Simulation summary

crystal & space group & method & result \\
\hline
ScNi$_2$Cu & I4/mmm & DFT-r2SCAN & mean atoms-in-molecules (AIM) charge on Sc 1.51 e; mean atoms-in-molecules (AIM) charge on Ni -0.58 e; mean atoms-in-molecules (AIM) charge on Cu -0.35 e \\
Rb$_2$Ni$_3$Se$_4$ & Fmmm & r2SCAN+rVV10 & conduction-band effective mass 1.10 m_e \\
CuAlCr$_4$Se$_8$ & F-43m & DFT-r2SCAN & rigidity modulus 38.5 GPa; E-modulus 99.6 GPa; ν 0.29; theoretical density 5.36 g/cc; bulk modulus 80.0 GPa; universal anisotropy index A^U 0.16 \\
C13H14BrNO & P-1 & DFT-HSE06 & computed lowest direct bandgap 3.56 eV; computed band gap in the presence of spin-orbit coupling 3.55 eV \\
ZnInGaSe$_2$S$_2$ & P1 & DFT-r2SCAN & single-crystal elastic constant C24 -5.8 GPa; single-crystal elastic constant C25 -0.2 GPa; single-crystal elastic constant C26 -0.5 GPa; single-crystal elastic constant C34 -4.9 GPa; single-crystal elastic constant C35 0.1 GPa; single-crystal elastic constant C36 0.0 GPa \\
perovskite RbYbF$_3$ & - & DFT-r2SCAN & magnetic moment 0.02 Bohr magnetons per atom \\
C$_{14}$H$_{16}$N$_4$O$_4$Sn & P-1 & r2SCAN+rVV10 & ΔE$_f$ -0.07 eV atom⁻¹ \\
Sr$_2$CaAl$_2$P$_4$ & C2/m & DFT-r2SCAN & electron DOS mass m$_{de}$ 0.49 m_e; CB effective density of states at 300 K 8.6e+18 cm⁻³; energy offset of the second conduction band from the first 1.24 eV; m$_h$ 0.65 m_e; hole DOS mass m$_{dh}$ 1.2 m_e; VB effective density of states at 300 K 3.1e+19 cm⁻³ \\